monoclinic C<sub>2</sub>H<sub>2</sub>N<sub>4</sub>O<sub>3</sub> (space group P2<sub>1</sub>/c, no. 14) / r2SCAN+rVV10 / number of electrons in occupied 2p states per C atom: 1.8 / centre of gravity of the occupied C 2p states with respect to the top of the valence band: -6.05 eV / number of electrons in occupied 1s states per H atom: 0.5 / centre of gravity of the occupied H 1s states with respect to the top of the valence band: -8.56 eV / number of electrons in occupied 2p states per O atom: 4.5 / centre of gravity of the occupied O 2p states with respect to the top of the valence band: -3.31 eV
monoclinic strontium indium nitride Sr<sub>2</sub>InN (space group P2<sub>1</sub>/m, no. 11) / r2SCAN+rVV10 / number of electrons in occupied 5s states per In atom: 1.5 / barycentre of the filled part of the In 5s band referenced to the Fermi energy: -4.81 eV / number of electrons in occupied 5p states per In atom: 2.2 / barycentre of the filled part of the In 5p band referenced to the Fermi energy: -1.45 eV / number of electrons in occupied 2p states per N atom: 4.8 / barycentre of the filled part of the N 2p band referenced to the Fermi energy: -1.10 eV